| Compound | Space group | Functional | Result |
|---|---|---|---|
| Sn2Au2Ba | I4/mmm | r²SCAN | volume-normalised absorption cross-section of a small spherical particle in water over 400–700 nm 24 μm²/μm³; volume-normalised absorption cross-section of a small spherical particle in water over 700–1350 nm 4.7 μm²/μm³ |
| Re2MgBa3N6 | P-3m1 | r²SCAN | electron DOS effective mass 1.4 m_0; effective DOS Nc (T = 300 K) 4.3e+19 cm⁻³; gap to the next-higher conduction band 0.00 eV; mh* 1.5 m_0; mdh* 2.7 m_0; 300 K effective density of valence-band states NV 1.1e+20 cm⁻³ |
| W3La4N10 | I4/mmm | r²SCAN | CIELAB lightness L* 67; a* value -1; CIE 1976 b* coordinate -2; CIE 1976 a,b chroma 2 |
| CuPt2Si4 | R-3m | r²SCAN | electronic density of states N(EF) with SO coupling 0.30 per eV per atom; cohesive energy Ec including the spin-orbit interaction 5.01 eV/atom |
| Hf2Zn2Al | Cmmm | r²SCAN | average Bader volume of Hf 16.7 Å3; average Bader volume of Zn 17.7 Å3; average Bader volume of Al 17.4 Å3 |
| Cu2BeSnS4 | I-42m | HSE | calculated band-gap energy 1.16 eV |
| WTlRbCl6 | P-31c | r2SCAN+U+rVV10 | formation enthalpy -1.33 eV/atom |
| Ir2MnHf3 | P4/mmm | r²SCAN | optical reflectivity R at 450 nm 50 %; optical reflectivity R at 550 nm 47 %; optical reflectivity R at 633 nm 49 %; optical reflectivity R at 650 nm 49 % |